{"formula": "germanium dangling bond back-bonded to three oxygen atoms near the interface of GeO2 with Ge(001)", "case": "3.7 Å into the amorphous GeO2 from interface 2, total charge 0, reaction: Ge-H + NH3 → Ge-NH2 + H2", "xc": "RPBE", "remark": "one path at one site in one model; the bonds that change differ from those named; the products have a lower arrangement; not checked against measurements", "energy of the final state relative to the neutral passivated site alone and NH3 in the gas [eV]": 1.12}